formula & system & theory & remark & result \\
\hline
gaseous AlCl(OH)2⁺ & doublet, cation of: chlorodihydroxoaluminium & ωB97X-D3(BJ) & - & zero-point energy 0.747 eV; lowest harmonic wavenumber 157 cm-1; highest harmonic wavenumber 3989 cm-1 \\
gaseous RhCp(NH3)⁻ & doublet, rearranged, anion of: ammine(cyclopentadienyl)rhodium & ωB97X-D3(BJ) & the ion is at best metastable & zero-point energy 3.229 eV \\
gaseous Al2Cl6⁺ & doublet, cation of: aluminium trichloride dimer & ωB97X-D3(BJ) & - & zero-point energy 0.300 eV; lowest harmonic wavenumber 15 cm-1; highest harmonic wavenumber 696 cm-1 \\
gaseous ZnCl(iPr-amd)⁺ & doublet, cation of: chloro(N,N'-diisopropylacetamidinato)zinc & ωB97X-D3(BJ) & - & zero-point energy 6.691 eV \\
gaseous AlH3(OH2) & name: aquatrihydridoaluminium & ωB97X-D3(BJ) & - & zero-point energy 1.231 eV; lowest harmonic wavenumber 84 cm-1; highest harmonic wavenumber 3909 cm-1 \\
gaseous AlO(OH)⁺ & doublet, cation of: hydroxooxoaluminium & ωB97X-D3(BJ) & - & zero-point energy 0.408 eV; lowest harmonic wavenumber 103 cm-1; highest harmonic wavenumber 3975 cm-1 \\
gaseous AsFBr2 & name: dibromofluoroarsine & ωB97X-D3(BJ) & - & zero-point energy 0.114 eV \\
gaseous MoCp(CO)3⁺ & singlet, cation of: tricarbonyl(cyclopentadienyl)molybdenum & ωB97X-D3(BJ) & - & zero-point energy 3.022 eV \\